First-principles data

Formula	Symmetry	System	Functional	Result
27R-silicon carbide	-	+2% uniaxial strain along [0001]	Tersoff (force field)	E(ε) − E(0) 6.688 meV per atom; uniaxial tensile stress (negative in compression) 10.26 GPa
ZnHgSe2	Cm	+2% uniaxial strain along [001]	SOGGA11	E(ε) − E(0) 1.639 meV per atom; uniaxial tensile stress (negative in compression) 0.999 GPa
tetragonal lead(II) oxide	-	+3% biaxial strain in the (110) plane	DFT-LDA	E(ε) − E(0) 9.470 meV per atom; mean in-plane normal stress in the tension-positive convention 2.450 GPa
zinc blende beryllium telluride	-	+0.75% shear strain between [110] and [001]	MACE-MPA-0+D3(BJ) (machine-learned potential)	E(ε) − E(0) 0.211 meV per atom; shearing stress 0.401 GPa
molybdenum dinitride	P6_3/mmc	+2.4% uniaxial strain along [11-20]	r2SCAN meta-GGA	E(ε) − E(0) 7.136 meV per atom; uniaxial tensile stress (negative in compression) 10.08 GPa
In3GaAsPSb2	Cm	-0.5% biaxial strain in the (001) plane	r2SCAN meta-GGA	E(ε) − E(0) 0.431 meV per atom; mean in-plane normal stress in the tension-positive convention -0.474 GPa
TiAu4	I4/m	+1.6% biaxial strain in the (110) plane	mBEEF	E(ε) − E(0) 5.002 meV per atom; mean in-plane normal stress in the tension-positive convention 2.844 GPa
RaMgPH	P3m1	+0.5% biaxial strain in the (0001) plane	rVV10+SOC	E(ε) − E(0) 0.411 meV per atom; mean in-plane normal stress in the tension-positive convention 0.537 GPa
Sn3ZnO4	Amm2	-3% biaxial strain in the (001) plane, other dimensions held	MACE-MPA-0+D3(BJ) (machine-learned potential)	E(ε) − E(0) 16.03 meV per atom; mean in-plane normal stress in the tension-positive convention -5.041 GPa
Cu2GaBS4	I-4	+4.5% uniaxial strain along [100]	r2SCAN meta-GGA	E(ε) − E(0) 9.218 meV per atom; uniaxial tensile stress (negative in compression) 4.127 GPa
zinc-blende CdSe	F-43m	+3% uniaxial strain along [110]	bond-order (force field)	E(ε) − E(0) 4.118 meV per atom; uniaxial tensile stress (negative in compression) 1.621 GPa
Ga3AlPAs3	R3m	+2.4% biaxial strain in the (11-20) plane, other dimensions held	r2SCAN meta-GGA	E(ε) − E(0) 14.34 meV per atom; mean in-plane normal stress in the tension-positive convention 4.100 GPa